Calculated properties

formula; system; functional; remark; lower bound of log10 of the Si3N4-to-SiO2 uptake-rate ratio at 150 °C; lower bound of log10 of the Si3N4-to-SiO2 uptake-rate ratio at 250 °C; lower bound of log10 of the Si3N4-to-SiO2 uptake-rate ratio at 350 °C; upper bound on log10(r_Si3N4/r_SiO2) at 150 °C; upper bound on log10(r_Si3N4/r_SiO2) at 250 °C; upper bound on log10(r_Si3N4/r_SiO2) at 350 °C
amorphous Si3N4 with 4.3 NH2 and 4.3 NH per nm² versus amorphous SiO2 with 4.1 OH per nm²; "initial uptake of tricarbonyl(trimethylenemethane)ruthenium after the inhibitor trimethoxy(propyl)silane (100 Pa; a layer with a one-molecule gap in each cell wherever it stays), precursor at 10 Pa"; transition-state theory on r2SCAN+rVV10 (no better than guessing on published processes); "this method missed its lab check on sticking probabilities; first steps on ideal surfaces, not a film's selectivity; one patch of a glass that a learned potential made; the limits are for a further step that takes 1 s or no time; the reference surface relaxed to a lower form; the slab has a lower form; this approach missed its lab check on selectivity"; -6.2; -6.6; -5.3; -2.2; 0.0; 2.2